DFT results

Calculations on the band of the Hf-O stretch of O bonded to Hf and two Zr (mixed with the skeletal bend at Zr bonded to seven O; one mode per cell) at the reacting site after the step HfCl4 → HfCl3* + Cl* on bare monoclinic ZrO2(-111) (1.3 nm² cell) with DFT (PBEsol) (remark: not checked against measurements; the product may have lower forms) yield an absolute IR intensity A per cell (E-field perpendicular to the surface) of 100 km/mol.
With DFT (PBEsol), we obtain for the band of the umbrella of SiH3 bonded to Ge (mixed with the umbrella of SiH3 bonded to Si; one mode per cell) at the reacting site after the step Si2H6(g) → SiH3* + SiH3* (at two bonded surface atoms (bare Si and bare Ge)) on Si(110) covered with hydrogen except at the reacting site (lateral cell size 1.3 nm²) (remark: not checked against measurements; the product may have lower forms) an absolute IR intensity A per cell (E-field perpendicular to the surface) of 2.5 km/mol.